## Co6 Ge1 V1 [P4/mmm, no. 123], -0.5% isotropic strain within the (001) plane
DFT-LDA results
mean density of states in a window of roughly ±0.2 eV centred on E_F: 1.401 states/eV per atom
spin polarization around the Fermi energy: -18.81 %
largest local magnetic moment (spin contribution): 1.217 μ_B

## ordered SrSe0.4S0.4Te0.2 [Immm, no. 71]
r²SCAN results
heat of formation: -2.31 eV per atom

## Pt1 V1 [Pm-3m, no. 221], lattice fixed to that of TiPt
WC results
optical reflectance for 589 nm light: 51.19 %
index of refraction at 589 nm: 1.597
k (589 nm): 2.518
index of refraction at 193 nm: 1.572
k (193 nm): 1.919

## Ni2 Pt1 Si4 Ti1 [Pm, no. 6]
GGA-PBEsol results
V/N: 13.5 Å3/atom

## TaNb6WC4 [P3m1], at 4 GPa
r²SCAN results
mean density of states in a window of roughly ±0.4 eV centred on E_F: 0.380 states/eV per atom

## YNi3B2 [P6/mmm], on the lattice of YRh3B2
HSE results
net magnetization: 0.03 Bohr magnetons per atom

## Ti2V2C3N [R-3m]
vdW-DF2 results
mean density of states in a window of roughly ±0.2 eV centred on E_F: 0.533 states/eV per atom

## Ga1 Mn1 Rh2 [Fm-3m, no. 225]
MACE-MPA-0 (machine-learned potential) results
heat of formation: -0.56 eV per atom

## beta-cesium lead tribromide, -3% strain along the [100] axis, no transverse cell relaxation
WC results
calculated smallest direct gap: 1.795 eV

## Au9 Cu2 Mn1 [P4/mmm, no. 123], under 15 GPa
r²SCAN results
lattice parameter along the a axis: 3.967 angstrom
unit cell dimension c: 11.59 angstrom
theoretical density: 17.80 g/cm³
avg. NN distance r_NN: 2.758 angstrom
minimum distance from Cu to its nearest neighbors: 2.743 angstrom
maximum distance from Cu to its first-shell neighbors: 2.805 angstrom

## Bi1 O1 P1 Sr4 [I4mm, no. 107]
GGA-PBEsol results
remark: doubtful
average high-frequency dielectric constant: 9.612
orientationally averaged refractive index in the long-wavelength limit: 3.100

## Ag3 Ba1 O6 Sr2 [C2/m, no. 12]
GGA-PBEsol results
Debye temperature from elastic wave velocities: 372.4 K